Simulation summary

| Compound | Symmetry | Theory | Remark | Energy of mixing from Ba2S3 and Sr2S3 in the I41md structure [meV/atom] |
|---|---|---|---|---|
| ordered Ba1.5Sr0.5S3 | Imm2 | WC | doubtful: it includes the strain energy of another functional's geometry | 4.411 |
| ordered Ba0.5Sr1.5S3 | Imm2 | rSCAN | doubtful: it includes the strain energy of another functional's geometry | 15.76 |